Calculated properties

Within PBE, AsGa3Sb2 (#44) is found to have an average volume per atom of 27.9 Å³/atom.
MgPb4S3Se2 (#8) (sheared by +1.5% between the [001] and [010] axes) was studied in PBE, where its hole effective mass (harmonic mean over directions) equals 0.225 m0, its elastic strain energy equals 0.647 meV/atom and its shearing stress equals 0.518 GPa.